First-principles data

With MACE-MPA-0+D3(BJ) (machine-learned potential), we obtain for NbN (110) [I41md, no. 109] (thickness t = 9.3 Å) a surface energy γ of 3.32 J/m2.
With GGA-PBE, we obtain for pyrite-type PtSb2 (001) (thickness t = 13.1 Å) an average nearest-neighbour interatomic distance of 2.664 Å, a slab thickness between the outermost nuclei of 11.23 Å and a shortest interatomic distance d_min of 2.647 Å.
Calculations on CsCl-type LaHg (110) [Pm-3m, no. 221] (thickness t = 11.1 Å) with GGA-PBE yield a work function Φ of 2.97 eV.
With PET-MAD-S 1.6 (machine-learned potential), we obtain for LaTiSi2 [Pmn21] an incompressibility of 88 GPa.
Calculations on a neutral P-on-Ga antisite in GaBP2 [P3m1] (36-atom cell, from the pure elements) with GGA-PBE (remark: doubtful: it includes the strain energy of another functional's geometry) yield a defect formation energy of 1.53 eV.
Calculations on Zn2SeTe (11-20) [R3m, no. 160] (thickness t = 6.3 Å) with GGA-PBE yield an average nearest-neighbour interatomic distance of 2.486 Å, a slab thickness between the outermost nuclei of 4.742 Å and a shortest interatomic distance d_min of 2.414 Å.
With rev-vdW-DF2, we obtain for an iron atom occupying a silicon lattice site in CrSiTe3 [R-3, no. 148] (on 1 of 6 sublattice sites) a cell length a of 6.871 Å, a c-axis length of 19.21 Å, an average nearest-neighbor distance at the 4-coordinate dopant site of 2.511 Å and a change in average atomic volume of -4.254 %.
With LAK, we obtain for SnPbGeSiO8 [P2, no. 3] (remark: doubtful: it includes the strain energy of another functional's geometry) an enthalpy of formation of -1.80 eV per atom.
With GGA-PBEsol, we obtain for a gallium atom occupying a zinc lattice site in ZnSnN2 [R3m, no. 160] (on 1 of 7 sublattice sites) a calculated HOMO-LUMO energy gap ΔEHL of 0.000 eV.
Calculations on ZnSnO3 (100) [C2/m, no. 12] (thickness t = 10.4 Å) with MS2 yield a VBM depth below vacuum of 6.89 eV.
With GGA-PBEsol, we obtain for a nitrogen atom occupying a sulfur lattice site in In2SeS [Pmn21, no. 31] (25% N substitution) a cell length a of 3.935 Å, a length of lattice vector b of 10.84 Å, a c-axis length of 4.355 Å, an average nearest-neighbor distance at the 3-coordinate dopant site of 2.108 Å and a change in average atomic volume of -4.353 %.
With GGA-PBE, we obtain for the (110) surface of GaPO4 [C2221] (14.5 Å film) (remark: doubtful: it includes the strain energy of another functional's geometry) a surface energy γ of 0.58 J/m2.
With DFT-LDA, we obtain for Ca6As3BrCl2 [P31m, no. 157] a calculated Eg of 1.57 eV.
With PW91, we obtain for HInO2 (100) [Pmn21, no. 31] (thickness t = 5.0 Å) (remark: doubtful: it includes the strain energy of another functional's geometry) a surface energy γ of 1.33 J/m2.
With vdW-DF-C09, we obtain for the (010) surface of HfVSi4 [Amm2] (8.9 Å film) a calculated Eg of 0.00 eV.
Calculations on the neutral copper interstitial in Si5C [I-4m2, no. 119] (30 atoms/cell) with GFN1-xTB (tight binding) yield an average DOS within approximately ±0.4 eV of the Fermi level of 0.241 states/eV per atom.